First-principles data

Within GGA-PBEsol, 2H-ScCuO2 (P63/mmc) (-2% uniaxial strain along [1-100]) is found to have a lowest zone-center optical phonon frequency (negative if imaginary) of 50.56 cm-1, an orientationally averaged electronic relative permittivity εr,∞ of 6.144 and a static refractive index n(0) averaged over directions of 2.479.
Within HSE, TiTa2SiC4 (P3m1, trigonal) is found to have a DOS within ~0.2 eV of EF of 0.169 states/eV per atom, an isotropic shear modulus μ (Hill approximation) of 87.93 GPa, a Young's modulus E in the Hill approximation of 231.4 GPa, a second-order elastic constant C11 of 355.5 GPa, a second-order elastic constant C12 of 133.7 GPa and a second-order elastic constant C13 of 134.5 GPa.
Within rVV10, PtS6F2 (C2/m, monoclinic) is found to have a mh* (harmonic average over directions) of 1.121 mₑ.
ordered ZrTe0.75Se0.25 (C2, monoclinic) was studied in SG4, where its heat of formation equals -1.10 eV per atom.
NbPt3 (Pm-3m, cubic) was studied in RPA@r²SCAN, where its heat of formation equals -0.56 eV per atom.
Within HSE, ordered GeS0.8Te0.2 (I-4m2, tetragonal) (remark: doubtful: it relaxed to a cell whose proportions differ from the given one's by over 8%) is found to have a heat of formation of 0.13 eV per atom.
GaB2NP2 (P3m1, trigonal) was studied in HSE, where its calculated band gap equals 1.99 eV.
Within HSE, Mg2Si (P4/nmm) is found to have a DOS within ~0.2 eV of EF of 0.223 states/eV per atom.
Within HSE, La2Pd2GeAs (P-6m2) (at 2 GPa) is found to have a lowest zone-center optical phonon frequency (negative if imaginary) of 38.11 cm-1.
Nb2O5 (C2/m, monoclinic) (under uniaxial strain of +3% in the [001] direction, other dimensions fixed) was studied in GGA-PBEsol (remark: without LO-TO splitting), where its highest phonon wavenumber at q = 0 (without LO–TO splitting) equals 934 cm-1. As measured, unstrained Nb2O5 (N, C2/m) has a highest zone-centre phonon of 995 cm⁻¹ (298 K).
NaLi2Lu3S6 (C2/m, monoclinic) was studied in r²SCAN+D4, where its average volume per atom equals 20.0 A^3/atom.
Within HSE12, PtCl2Br2 (P2/m, monoclinic) is found to have a calculated band gap of 1.88 eV.
wurtzite ZnO (P63mc) (+2.4% biaxial strain in the (10-10) plane) was studied in LDA, where its lowest zone-center optical phonon frequency (negative if imaginary) equals 88.92 cm-1.
Within HSE12, HfZrPt2Se4Te4 (C2/m, monoclinic) (remark: doubtful: it includes the strain energy of another functional's geometry) is found to have a ΔE_mix vs. P-3m1 HfPtSe2Te2 and P-3m1 ZrPtSe2Te2 of 0.297 meV atom⁻¹.
Within r²SCAN, LaAu2Zn3 (P6/mmm) is found to have a ρλ along the c-axis of 10.64 10⁻¹⁶ Ω m².
Within r²SCAN, SrS2 (I4/mcm, tetragonal) is found to have an average volume per atom of 24.1 A^3/atom.